Computed values

Compound & Space group & Case & Theory & ΔE_sub [eV] \\
\hline
Ga5AlN5As & Cm, monoclinic & P-for-N substitution (site 3 of 5), 1 in 15 & r²SCAN+D4 & 1.74 \\